formula & system & theory & remark & result \\
\hline
methyl-functionalized amorphous SiO2 (model of SiOCH) with 2.8 Si-CH3/nm² and 1.4 OH/nm² & SiH4 adsorbed, 1.45 nm² supercell & transition-state theory on optB88-vdW//r2SCAN+rVV10 & not checked against measurements; one patch of a glass that a learned potential made; the slab may have a lower form & Arrhenius activation energy of molecular desorption (250 °C) 0.31 eV; log10 of the rate constant of molecular desorption in s⁻¹ (150 °C) 10.1; log10 of the rate constant of molecular desorption in s⁻¹ (250 °C) 10.8; log10 of the rate constant of molecular desorption in s⁻¹ (350 °C) 11.3; log10 of the rate constant of molecular desorption in s⁻¹ (450 °C) 11.6 \\
Si(100)-(2×1), with one H on each dimer atom, carrying the product of Mo(CO)6 → Mo(CO)5* + CO & H2 adsorbed, 1.18 nm² supercell & transition-state theory on ωB97M-V//r2SCAN+rVV10 & not checked against measurements & Arrhenius activation energy of molecular desorption (250 °C) 0.01 eV; log10 of the rate constant of molecular desorption in s⁻¹ (150 °C) 11.9; log10 of the rate constant of molecular desorption in s⁻¹ (250 °C) 12.0; log10 of the rate constant of molecular desorption in s⁻¹ (350 °C) 12.0; log10 of the rate constant of molecular desorption in s⁻¹ (450 °C) 11.9 \\
amorphous Si3N4 with surface densities of 4.3 NH2 and 4.3 NH per nm² & PH3 adsorbed, 1.16 nm² supercell & transition-state theory on r2SCAN+rVV10 & not checked against measurements; one patch of a glass that a learned potential made; the slab has a lower form & Arrhenius activation energy of molecular desorption (250 °C) 0.22 eV; log10 of the prefactor of molecular desorption in s⁻¹ (250 °C) 14.9; log10 of the rate constant of molecular desorption in s⁻¹ (150 °C) 12.2; log10 of the rate constant of molecular desorption in s⁻¹ (250 °C) 12.8; log10 of the rate constant of molecular desorption in s⁻¹ (350 °C) 13.1 \\
bare TiN(100) & acetone adsorbed, 1.16 nm² cell & transition-state theory on optB88-vdW//r2SCAN+rVV10 & not checked against measurements & Arrhenius activation energy of molecular desorption (250 °C) 1.10 eV; log10 of the rate constant of molecular desorption in s⁻¹ (150 °C) 5.8; log10 of the rate constant of molecular desorption in s⁻¹ (250 °C) 8.3; log10 of the rate constant of molecular desorption in s⁻¹ (350 °C) 10.0; log10 of the rate constant of molecular desorption in s⁻¹ (450 °C) 11.2 \\
amorphous HfO2 with 6.7×10¹⁴ OH/cm² & tetrakis(dimethylamido)hafnium adsorbed on a full inhibitor layer of bis(dimethylamino)dimethylsilane (bound by SiMe2(NMe2)2 + H* → SiC4H12N* + C2H7N; 1.7 per nm²), 1.19 nm² supercell & transition-state theory on rev-vdW-DF2//r2SCAN+rVV10 & not checked against measurements; one patch of a glass that a learned potential made; with estimated vibrations & Arrhenius activation energy of molecular desorption (250 °C) 0.63 eV; log10 of the rate constant of molecular desorption in s⁻¹ (150 °C) 11.6; log10 of the rate constant of molecular desorption in s⁻¹ (250 °C) 13.0 \\
amorphous Al2O3 with 7.2×10¹⁴ OH/cm² & 1,2-ethanedithiol adsorbed, 1.11 nm² supercell & transition-state theory on r2SCAN+rVV10 & not checked against measurements; one patch of a glass that a learned potential made; the slab has a lower form & Arrhenius activation energy of molecular desorption (250 °C) 0.95 eV; log10 of the prefactor of molecular desorption in s⁻¹ (250 °C) 18.1; log10 of the rate constant of molecular desorption in s⁻¹ (150 °C) 6.7; log10 of the rate constant of molecular desorption in s⁻¹ (250 °C) 8.9; log10 of the rate constant of molecular desorption in s⁻¹ (350 °C) 10.3; log10 of the rate constant of molecular desorption in s⁻¹ (450 °C) 11.4 \\
bare Ru(0001) surface & bis(ethylcyclopentadienyl)ruthenium adsorbed on a full inhibitor layer of benzenethiol (bound by PhSH → C6H5* + S* + ½ H2; 1.9 per nm²), 1.57 nm² supercell & transition-state theory on optB88-vdW//r2SCAN+rVV10 & not checked against measurements; with estimated vibrations & Arrhenius activation energy of molecular desorption (250 °C) 0.90 eV; log10 of the rate constant of molecular desorption in s⁻¹ (150 °C) 7.5; log10 of the rate constant of molecular desorption in s⁻¹ (250 °C) 9.6; log10 of the rate constant of molecular desorption in s⁻¹ (350 °C) 10.9 \\
bare W(110) & HfCl4 adsorbed, 1.13 nm² cell & transition-state theory on rev-vdW-DF2//r2SCAN+rVV10 & this method missed its lab check on desorption & Arrhenius activation energy of molecular desorption (250 °C) 2.63 eV; log10 of the rate constant of molecular desorption in s⁻¹ (150 °C) -14.0; log10 of the rate constant of molecular desorption in s⁻¹ (250 °C) -8.0; log10 of the rate constant of molecular desorption in s⁻¹ (350 °C) -3.9; log10 of the rate constant of molecular desorption in s⁻¹ (450 °C) -1.0 \\
bare Mo(110) surface & bis(ethylbenzene)molybdenum adsorbed on a full inhibitor layer of acetylacetone (enol) (bound by Hacac → C5H7O2* + ½ H2; 3.3 per nm²), 1.54 nm² supercell & transition-state theory on r2SCAN+rVV10 & not checked against measurements; with estimated vibrations & Arrhenius activation energy of molecular desorption (250 °C) 0.63 eV; log10 of the prefactor of molecular desorption in s⁻¹ (250 °C) 18.4; log10 of the rate constant of molecular desorption in s⁻¹ (150 °C) 10.9; log10 of the rate constant of molecular desorption in s⁻¹ (250 °C) 12.4 \\
bare Cu(111) surface & tricarbonyl(2,3-dimethylbutadiene)ruthenium adsorbed on a full inhibitor layer of acetylacetone (enol) (bound by Hacac → C5H7O2* + ½ H2; 2.7 per nm²), less one molecule per cell,, 1.48 nm² supercell & transition-state theory on rev-vdW-DF2//r2SCAN+rVV10 & not checked against measurements; the inhibitors move aside, over an unknown barrier; with estimated vibrations & Arrhenius activation energy of molecular desorption (250 °C) 0.70 eV; log10 of the rate constant of molecular desorption in s⁻¹ (150 °C) 10.1; log10 of the rate constant of molecular desorption in s⁻¹ (250 °C) 11.7; log10 of the rate constant of molecular desorption in s⁻¹ (350 °C) 12.8 \\
amorphous TiO2 with 4.1 OH per nm² & MoO2Cl2 adsorbed on a full inhibitor layer of bis(dimethylamino)dimethylsilane (bound by SiMe2(NMe2)2 + H* → SiC4H12N* + C2H7N; 2.0 per nm²), 1.46 nm² cell & transition-state theory on HSE06-D3(BJ)//r2SCAN+rVV10 & not checked against measurements; one patch of a glass that a learned potential made; with estimated vibrations & Arrhenius activation energy of molecular desorption (400 °C) 1.27 eV; log10 of the rate constant of molecular desorption in s⁻¹ (250 °C) 4.9; log10 of the rate constant of molecular desorption in s⁻¹ (400 °C) 7.7; log10 of the rate constant of molecular desorption in s⁻¹ (550 °C) 9.4 \\